Computed values

When an As dangling bond (backed by two Ga and one In) with added F (charge 0; 0.3 Å into the amorphous Al2O3 from the interface; nearest its centre are As at 1.8 Å, F at 1.8 Å and Ga at 2.3 Å) in a stack of Al2O3 on In0.5Ga0.5As(110) is calculated with PBEsol on HSE06 geometries (remark: atoms' shifts narrowly missed their lab check; one small model of the interface; the alloy is an ordered stand-in; the passivant doesn't stay bonded at the defect; the defect has rebonded away from its first site), the defect-induced As 3d core-level binding-energy shift without final-state effects, for an individual atom 1.8 Å from the defect centre is 0.26 eV, the defect-induced Ga 2p core-level binding-energy shift without final-state effects, for an individual atom 2.3 Å from the defect centre is 0.19 eV, the defect-induced Al 2p core-level binding-energy shift without final-state effects, for an individual atom 2.8 Å from the defect centre is -0.76 eV, the initial-state contribution to the defect-induced O 1s binding-energy shift ΔEB, averaged over 2 atoms at a distance of 2.8 Å from the defect center is -0.04 eV, the defect-induced Ga 2p core-level binding-energy shift without final-state effects, for an individual atom 3.0 Å from the defect centre is -0.02 eV and the initial-state O 1s core-electron binding energy shift (ΔCEBE) induced by the defect on one atom lying 3.2 Å from its centre, the lower in value of 2 classes at that radius is -0.93 eV.